Computed values

With r2SCAN+rVV10, we obtain for the etch step (*O)SiCl3 + HCl(g) + H2O(g) → *OH + H2O(g) + SiCl4(g) (HCl breaking the last Si-O back bond, with H2O as the proton's relay; once the site has reacted with 2 HCl) on α-cristobalite SiO2(101) with 4.9 Cl per nm² (1.63 nm² cell) a dipole moment change Δμ_z per cell (z pointing out of the surface, after minus before the step, any volatile product removed) of -0.08 e Å.
With r2SCAN+rVV10, we obtain for the etch step F2(g) → F (on the site's neighbour Si) + F (on the site's own Si), with the surface's Si-Si (the named bond) parted (the first reaction of F2 near the Si-Si back bond of (*GeH)(*Si)2SiH) on Si0.5Ge0.5(100)-(2×1):H (one H per dimer atom) (near the site: one Si that starts bonded to Si at 2.35, Si at 2.36, Si at 2.40 and Ge at 2.41 Å, 1.22 nm² cell) (remark: one random arrangement of the alloy) a change Δp in the outward component of the cell's electric dipole moment from the starting surface to the final state with products adsorbed of -0.17 e Å.
Calculations on the reaction SiF4(g) → SiF3* + F* (dissociative adsorption; SiF3 goes to the Si rest atom and F to the Si adatom) at an adatom and the nearest rest atom (bare Si and bare Si) on clean Si(111)-2×2 with adatoms (1.54 nm² cell) with r2SCAN+rVV10 yield a μ_z(TS) − μ_z(initial surface) per cell with z pointing out of the surface of -0.56 e Å, a Hirshfeld charge on the reacting F atom in the transition state of -0.20 e and a surface-normal dipole change per cell (outward positive), from the surface before the step to the adsorbed products of -0.29 e Å.
Calculations on the reaction N-Ti(NMe2)3* + NH3 + NH3 → N-Ti(NH2)(NMe2)2* + HNMe2 + NH3 (co-reactant's ligand exchange; following N-H* + Ti(NMe2)4 → N-Ti(NMe2)3* + HNMe2; the grafted Ti is bonded to one NH of the surface) on NH2/NH-terminated β-Si3N4(0001) (6.0 and 6.0 nm⁻², respectively) (1.50 nm² supercell) with r2SCAN+rVV10 yield a change in slab dipole per cell along the outward normal from before to after the step, once any volatile product has left of -0.07 e Å.